the barium lead tin oxide BaPbSn2O6 [No. 123] was studied in r2SCAN, where its electron effective mass equals 0.23 m_0.
Within revPBE+D3(BJ), Al2AsSb [No. 160] is found to have an electron effective mass of 0.12 m_0.
cubic Na3SbS4 (at 0.5 GPa) was studied in r2SCAN, where its electron effective mass equals 0.86 m_0.
SnSiC2 [No. 186] (+4.5% shear strain between [1-100] and [0001]) was studied in LDA (remark: doubtful), where its electron effective mass equals 0.32 m_0.